Simulation summary

crystal; case; method; remark; result
SiO2(101) surface (α-cristobalite) bearing 4.9 OH/nm² as single silanols; "reaction O-Zr(NMe2)3* + NH2 → O-Zr(NMe2)2(NMeCH2)* + NH3 (hydrogen abstraction by a radical; following O-H* + Zr(NMe2)4 → O-Zr(NMe2)3* + HNMe2; the grafted Zr is bonded to one O and one OH of the surface), 1.63 nm² cell"; RPBE//r²SCAN+rVV10; "not checked against measurements; a lower path may exist; depends on whether the radical takes a hydrogen bond; the starting surface has a lower form"; "transition-state energy relative to the adsorbed state -0.02 eV; ΔE‡ measured from the infinitely separated reactants -0.07 eV; Ea,rev (from adsorbed products) 0.94 eV; overall energy barrier including desorption (largest rise from any state to a later one) 0.00 eV"
otherwise Cl-terminated Ge(001)-(2×1); "reaction C2H2(g) → C2H2* (addition to dangling bonds; one C atom bonds to each site) at the two atoms of one dimer (bare Ge and bare Ge), 2.56 nm² cell"; rev-vdW-DF2//r²SCAN+rVV10; r2SCAN+rVV10 missed its lab check on barriers; "transition-state energy relative to the adsorbed state 0.29 eV; ΔE‡ measured from the infinitely separated reactants -0.49 eV; reverse activation energy 1.31 eV"